## CaAg2Se2 in P-3m1
HSE12s results
calculated band gap: 1.62 eV

## LiNa2BN2 in I4/mmm
WC results
calculated band gap: 1.17 eV

## HfTiN2Br2 in P2/m
r2SCAN0+SOC results
calculated band gap: 2.63 eV

## ordered AlP0.75As0.25 in P-4m2, +0.8% uniaxial strain along [100]
HSE06 results
calculated band gap: 2.09 eV